Computed values

With HSE06, we obtain for an interstitial platinum atom (Pt_i) in hafnium zirconium oxide HfZrO4 (No. 65) (remark: a further charge may be stable; a lower state may be missing; the carriers may be the host's own; a charge may not be stable; this method missed its lab check) a lower end of the stable charge-state range of -4 e.

With r2SCAN, we obtain for an O atom (bonded to 4 Zn; 2.40 Å from the defect) at interstitial H (charge +1; as a hydroxyl; nearest metals Zn at 2.4 Å, In at 2.5 Å, Zn at 2.5 Å, In at 2.9 Å and Zn at 3.1 Å) in amorphous indium zinc oxide with an atomic In:Zn ratio of 2:1 (remark: not checked against measurements; a learned potential made the glass; without the cell's charged background, about 0.2 eV higher per unit of positive charge; with the core hole its sign may differ) an O 1s XPS binding energy shift (initial-state approximation) referenced to the mean of all O sites in the defect-free film of -0.05 eV and an initial-state O 1s core-level shift (CLS) from the same atom's binding energy in the pristine structure of 0.06 eV.

Calculations on the reaction Si-H + H2S → Si-SH + H2 of one molecule with one Si-H bond in hydrogenated amorphous silicon, with 10% H (modelled as H12Si108) (at one 1.49 Å bond picked as typical, with the attacked Si bonded to 1 H and 3 Si, and the leaving H to 1 Si) with r²SCAN+rVV10 (remark: this method missed its lab check on reaction energies; a learned potential made the glass; some cells of the glass have a lower form) yield a reaction energy (relative to the gas-phase molecule and pristine glass, by-product in the gas phase, negative if exothermic) of 0.34 eV.

Calculations on an In atom (bonded to 3 Cl, and to 2 O of the surface) of intact adsorbed InCl3 on hydroxylated monoclinic HfO2(-111) surface (2.3 terminal OH/nm², 2.3 bridging OH/nm²) (surface coverage 0.76 nm⁻²) with HSE06 ΔSCF on r²SCAN+rVV10 geometries (remark: its lab check passed, but had no case like this; its calibration, in a metal, may not carry over) yield an In 3d5/2 core ionization energy (relative to the vacuum level of the surface with no adsorbate, calibrated using one experimental peak) of 450.40 eV.